DFT results

Crystal, Space group, Case, Theory, Remark, Result
Zn2GaAl3O8, "R-3m, No. 166", "+2.4% biaxial strain parallel to (0001), zero out-of-plane strain", B3PW91, -, theoretical bandgap energy 5.3 eV
MgZrRu4, "F-43m, No. 216", -, DFT (PBEsol), -, Poisson's ratio (Voigt–Reuss–Hill average) 0.393; longitudinal wave velocity of the polycrystalline aggregate 5.544 km s⁻¹; transverse sound velocity v_t of the polycrystalline aggregate 2.329 km s⁻¹; Debye temperature Θ_D from the average sound velocity 312.9 K
Zn4TaNbN6, "C2, No. 5", -, PET-OMat-S (machine-learned potential), without LO-TO splitting, top zone-centre optical mode 761 cm-1
Lu3InGaN5, "Imm2, No. 44", -, r2SCAN meta-GGA, doubtful, hole effective mass (harmonic mean over directions) 0.467 m_e
Co2C, "Pnnm, No. 58", -, HSE06 hybrid DFT, without LO-TO splitting, top zone-centre optical mode 666 cm-1
TaRhAl, "Imma, No. 74", -, DFT-LDA, doubtful: it includes the strain energy of another functional's geometry, heat of formation -0.5 eV atom⁻¹
ZnHg7SSe7, "P3m1, No. 156", -, DFT-LDA, doubtful: it includes the strain energy of another functional's geometry, heat of formation -0.2 eV atom⁻¹
Ga2AlAsSb2, "Imm2, No. 44", -, DFT (PBEsol), -, longitudinal wave velocity of the polycrystalline aggregate 4.510 km s⁻¹; transverse sound velocity v_t of the polycrystalline aggregate 2.585 km s⁻¹; Debye temperature Θ_D from the average sound velocity 286.4 K